Computed values

At the transition-state theory with Eckart tunneling on PBE0-D3(BJ)//ωB97X-D3(BJ) level, F + AlH(CH3)2 → HF + AlH(CH2)(CH3) (abstraction, gas phase) (remark: in ωB97M-V at 300 °C it's limited by collisions, so only an upper bound; overstated, as the saddle lies below the reactants; the pair may be trapped as a complex) shows a log10 of the high-pressure-limit rate constant (cm³ molecule⁻¹ s⁻¹) at 100 °C of -9.2, a log10 of the high-pressure-limit rate constant (cm³ molecule⁻¹ s⁻¹) at 200 °C of -9.2, a log10 of the high-pressure-limit rate constant (cm³ molecule⁻¹ s⁻¹) at 300 °C of -9.1 and a log10 of the high-pressure-limit rate constant (cm³ molecule⁻¹ s⁻¹) at 400 °C of -9.1.
According to transition-state theory with Eckart tunneling on r²SCAN-D4//ωB97X-D3(BJ), the gas-phase oxidative addition Rh(hfac)(CO)2 + SiH2Cl2 → RhH(SiHCl2)(hfac)(CO)2, hfac = 1,1,1,5,5,5-hexafluoropentane-2,4-dionate (hfac: hexafluoroacetylacetonate) (remark: the same calculation in ωB97M-V missed its lab check on rates; may be far slower at low pressure) has a log10 of the high-pressure-limit rate constant (cm³ molecule⁻¹ s⁻¹) at 100 °C of -20.9, a log10 of the high-pressure-limit rate constant (cm³ molecule⁻¹ s⁻¹) at 200 °C of -19.8, a log10 of the high-pressure-limit rate constant (cm³ molecule⁻¹ s⁻¹) at 300 °C of -19.0 and a log10 of the high-pressure-limit rate constant (cm³ molecule⁻¹ s⁻¹) at 400 °C of -18.4.
According to transition-state theory with Eckart tunneling on CCSD(T)//ωB97X-D3(BJ), the gas-phase ligand exchange SnCl4 + GeH4 → SnHCl3 + GeH3Cl (remark: not checked against measurements; its basis overbinds saddles with such heavy atoms, so the barrier is probably too low) has a log10 of the high-pressure-limit rate constant (cm³ molecule⁻¹ s⁻¹) at 100 °C of -33.9, a log10 of the high-pressure-limit rate constant (cm³ molecule⁻¹ s⁻¹) at 200 °C of -29.4, a log10 of the high-pressure-limit rate constant (cm³ molecule⁻¹ s⁻¹) at 300 °C of -26.4 and a log10 of the high-pressure-limit rate constant (cm³ molecule⁻¹ s⁻¹) at 400 °C of -24.3.
According to transition-state theory with Eckart tunneling on r²SCAN-D4//ωB97X-D3(BJ), the reaction of MoOCl3 with Si2Cl6 to form MoO(SiCl3)Cl2 and SiCl4 in the gas phase (remark: not checked against measurements) has a log10 of the high-pressure-limit rate constant (cm³ molecule⁻¹ s⁻¹) at 100 °C of -41.1, a log10 of the high-pressure-limit rate constant (cm³ molecule⁻¹ s⁻¹) at 200 °C of -35.9, a log10 of the high-pressure-limit rate constant (cm³ molecule⁻¹ s⁻¹) at 300 °C of -32.4 and a log10 of the high-pressure-limit rate constant (cm³ molecule⁻¹ s⁻¹) at 400 °C of -30.0.
According to transition-state theory with Eckart tunneling on r²SCAN-D4//ωB97X-D3(BJ), the homogeneous gas-phase protolytic reaction between Pt(NH2)2F4 and NH3 producing Pt(NH2)3F3 and HF (remark: the same calculation in ωB97M-V missed its lab check on rates; spin-contaminated; a species has a lower, rearranged form; part of the path wasn't followed, so the barrier may be higher) has a log10 of the high-pressure-limit rate constant (cm³ molecule⁻¹ s⁻¹) at 100 °C of -21.3, a log10 of the high-pressure-limit rate constant (cm³ molecule⁻¹ s⁻¹) at 200 °C of -19.9, a log10 of the high-pressure-limit rate constant (cm³ molecule⁻¹ s⁻¹) at 300 °C of -19.0 and a log10 of the high-pressure-limit rate constant (cm³ molecule⁻¹ s⁻¹) at 400 °C of -18.3.
At the transition-state theory with Eckart tunneling on PBE0-D3(BJ)//ωB97X-D3(BJ) level, the ligand-exchange reaction SiF4 + Si(CH3)3[N(CH3)2] → SiF3N(CH3)2 + SiF(CH3)3 in the gas phase (remark: not checked against measurements) shows a log10 of the high-pressure-limit rate constant (cm³ molecule⁻¹ s⁻¹) at 100 °C of -25.6, a log10 of the high-pressure-limit rate constant (cm³ molecule⁻¹ s⁻¹) at 200 °C of -23.6, a log10 of the high-pressure-limit rate constant (cm³ molecule⁻¹ s⁻¹) at 300 °C of -22.2 and a log10 of the high-pressure-limit rate constant (cm³ molecule⁻¹ s⁻¹) at 400 °C of -21.3.
At the transition-state theory with Eckart tunneling on r²SCAN-D4//ωB97X-D3(BJ) level, the gas-phase ligand exchange Ir(acac)(cod) + AlCl3 → Ir(cod)Cl + Al(acac)Cl2 (acac: acetylacetonate, cod: 1,5-cyclooctadiene) (remark: not checked against measurements; a lower saddle may exist; overstated, as the saddle lies below the reactants) shows a log10 of the high-pressure-limit rate constant (cm³ molecule⁻¹ s⁻¹) at 100 °C of -14.1, a log10 of the high-pressure-limit rate constant (cm³ molecule⁻¹ s⁻¹) at 200 °C of -14.4, a log10 of the high-pressure-limit rate constant (cm³ molecule⁻¹ s⁻¹) at 300 °C of -14.6 and a log10 of the high-pressure-limit rate constant (cm³ molecule⁻¹ s⁻¹) at 400 °C of -14.7.
According to transition-state theory with Eckart tunneling on CCSD(T)//ωB97X-D3(BJ), the bimolecular oxidative-addition reaction between PtCl2(CO)2(g) and PH3(g) producing PtH(PH2)Cl2(CO)2(g) (remark: the same calculation in ωB97M-V missed its lab check on rates; may be far slower at low pressure; its basis overbinds saddles with such heavy atoms, so the barrier is probably too low) has a log10 of the high-pressure-limit rate constant (cm³ molecule⁻¹ s⁻¹) at 100 °C of -32.9, a log10 of the high-pressure-limit rate constant (cm³ molecule⁻¹ s⁻¹) at 200 °C of -28.7, a log10 of the high-pressure-limit rate constant (cm³ molecule⁻¹ s⁻¹) at 300 °C of -26.0 and a log10 of the high-pressure-limit rate constant (cm³ molecule⁻¹ s⁻¹) at 400 °C of -24.0.
According to transition-state theory with Eckart tunneling on r²SCAN-D4//ωB97X-D3(BJ), the gas-phase ligand exchange Al(CH3CH(CH3)O)(CH3)2 + SiCl(CH3)3 → Al(CH3CH(CH3)O)(CH3)Cl + Si(CH3)4 (remark: not checked against measurements) has a log10 of the high-pressure-limit rate constant (cm³ molecule⁻¹ s⁻¹) at 100 °C of -28.3, a log10 of the high-pressure-limit rate constant (cm³ molecule⁻¹ s⁻¹) at 200 °C of -25.8, a log10 of the high-pressure-limit rate constant (cm³ molecule⁻¹ s⁻¹) at 300 °C of -24.1 and a log10 of the high-pressure-limit rate constant (cm³ molecule⁻¹ s⁻¹) at 400 °C of -23.0.
At the transition-state theory with Eckart tunneling on PBE0-D3(BJ)//ωB97X-D3(BJ) level, the gas-phase oxidative addition MoI4 + H2 → MoH2I4 (remark: the same calculation in ωB97M-V missed its lab check on rates; in ωB97M-V at 300 °C it's limited by the product's own Gibbs energy, so only an upper bound; needs a change of spin, so may be far slower; may be far slower at low pressure; a path in another spin may be far faster; the path was sought to a higher form of the product, so it may be slower) shows a log10 of the singlet-channel high-pressure limiting rate coefficient in cm³ molecule⁻¹ s⁻¹ at 100 °C of -26.4, a log10 of the singlet-channel high-pressure limiting rate coefficient in cm³ molecule⁻¹ s⁻¹ at 200 °C of -23.3, a log10 of the singlet-channel high-pressure limiting rate coefficient in cm³ molecule⁻¹ s⁻¹ at 300 °C of -21.3 and a log10 of the singlet-channel high-pressure limiting rate coefficient in cm³ molecule⁻¹ s⁻¹ at 400 °C of -19.8.
At the transition-state theory with Eckart tunneling on r²SCAN-D4//ωB97X-D3(BJ) level, the homogeneous gas-phase protolytic reaction between SiCl4 and CH3C(O)OH producing SiCl3OC(CH3)(O) and HCl (remark: the same calculation in ωB97M-V missed its lab check on rates; part of the path wasn't followed, so the barrier may be higher) shows a log10 of the high-pressure-limit rate constant (cm³ molecule⁻¹ s⁻¹) at 100 °C of -21.7, a log10 of the high-pressure-limit rate constant (cm³ molecule⁻¹ s⁻¹) at 200 °C of -20.2, a log10 of the high-pressure-limit rate constant (cm³ molecule⁻¹ s⁻¹) at 300 °C of -19.3 and a log10 of the high-pressure-limit rate constant (cm³ molecule⁻¹ s⁻¹) at 400 °C of -18.6.
At the transition-state theory with Eckart tunneling on r²SCAN-D4//ωB97X-D3(BJ) level, the gas-phase protolysis Ti(N(CH3)2)2Cl2 + CH3OH → Ti(N(CH3)2)(CH3O)Cl2 + HN(CH3)2 (remark: the same calculation in ωB97M-V missed its lab check on rates; overstated, as the saddle lies below the reactants) shows a log10 of the high-pressure-limit rate constant (cm³ molecule⁻¹ s⁻¹) at 100 °C of -14.0, a log10 of the high-pressure-limit rate constant (cm³ molecule⁻¹ s⁻¹) at 200 °C of -14.3, a log10 of the high-pressure-limit rate constant (cm³ molecule⁻¹ s⁻¹) at 300 °C of -14.4 and a log10 of the high-pressure-limit rate constant (cm³ molecule⁻¹ s⁻¹) at 400 °C of -14.4.
At the transition-state theory with Eckart tunneling on CCSD(T)//ωB97X-D3(BJ) level, the homogeneous gas reaction of IrCl(CO)2 with N2O yielding IrOCl(CO)2 and N2 by transfer of an oxygen atom (remark: the same calculation in ωB97M-V missed its lab check on rates; part of the path wasn't followed, so the barrier may be higher; needs a change of spin, so may be far slower; strong spin-orbit coupling is left out; a far lower saddle may exist; its basis overbinds saddles with such heavy atoms, so the barrier is probably too low) shows a log10 of the singlet-channel high-pressure limiting rate coefficient in cm³ molecule⁻¹ s⁻¹ at 100 °C of -23.7, a log10 of the singlet-channel high-pressure limiting rate coefficient in cm³ molecule⁻¹ s⁻¹ at 200 °C of -21.4, a log10 of the singlet-channel high-pressure limiting rate coefficient in cm³ molecule⁻¹ s⁻¹ at 300 °C of -19.9 and a log10 of the singlet-channel high-pressure limiting rate coefficient in cm³ molecule⁻¹ s⁻¹ at 400 °C of -18.8.
According to transition-state theory with Eckart tunneling on PW6B95-D3(BJ)//ωB97X-D3(BJ), the homogeneous gas-phase protolytic reaction between GeHF3 and HF producing GeF4 and H2 (remark: the same calculation in ωB97M-V missed its lab check on rates) has a log10 of the high-pressure-limit rate constant (cm³ molecule⁻¹ s⁻¹) at 100 °C of -34.2, a log10 of the high-pressure-limit rate constant (cm³ molecule⁻¹ s⁻¹) at 200 °C of -29.7, a log10 of the high-pressure-limit rate constant (cm³ molecule⁻¹ s⁻¹) at 300 °C of -26.8 and a log10 of the high-pressure-limit rate constant (cm³ molecule⁻¹ s⁻¹) at 400 °C of -24.7.
At the transition-state theory with Eckart tunneling on ωB97M-V//ωB97X-D3(BJ) level, the gas-phase reaction Pt(CH3)2(COD) + GeH4 → PtH(CH3)(COD) + GeH3CH3 (cod: 1,5-cyclooctadiene) (remark: not checked against measurements) shows a log10 of the high-pressure-limit rate constant (cm³ molecule⁻¹ s⁻¹) at 100 °C of -31.3, a log10 of the high-pressure-limit rate constant (cm³ molecule⁻¹ s⁻¹) at 200 °C of -27.7, a log10 of the high-pressure-limit rate constant (cm³ molecule⁻¹ s⁻¹) at 300 °C of -25.4 and a log10 of the high-pressure-limit rate constant (cm³ molecule⁻¹ s⁻¹) at 400 °C of -23.7.
At the transition-state theory with Eckart tunneling on PBE0-D3(BJ)//ωB97X-D3(BJ) level, the gas-phase oxidative addition Mo(EtCp)2 + NH3 → MoH(EtCp)2(NH2) (remark: the same calculation in ωB97M-V missed its lab check on rates; needs a change of spin, so may be far slower; another path, which needs no crossing of spins, may set the rate; may be far slower at low pressure) shows a log10 of the singlet-channel high-pressure limiting rate coefficient in cm³ molecule⁻¹ s⁻¹ at 100 °C of -24.1, a log10 of the singlet-channel high-pressure limiting rate coefficient in cm³ molecule⁻¹ s⁻¹ at 200 °C of -22.2, a log10 of the singlet-channel high-pressure limiting rate coefficient in cm³ molecule⁻¹ s⁻¹ at 300 °C of -20.9 and a log10 of the singlet-channel high-pressure limiting rate coefficient in cm³ molecule⁻¹ s⁻¹ at 400 °C of -19.9.